DFT results

formula & space group & method & mean E_B(Sc 2p3/2) with the core hole included [eV] & range of Sc 2p3/2 core-level binding energies across sites [eV] \\
\hline
ZnSc9N10 & No. 83 & r2SCAN, with a core hole & 397.85 & 0.13 \\